{"formula": "YTaGa2As2", "sg": "F222", "xc": "PBE", "D(E) averaged from about 0.4 eV below to about 0.4 eV above EF [states/eV per atom]": 0.458}
{"formula": "TaNbAsP", "sg": "Imm2", "case": "tin dopant on an arsenic site (SnAs), dopant: Sn, 11.1%", "xc": "PBEsol", "D(E) averaged from about 0.4 eV below to about 0.4 eV above EF [states/eV per atom]": 0.264}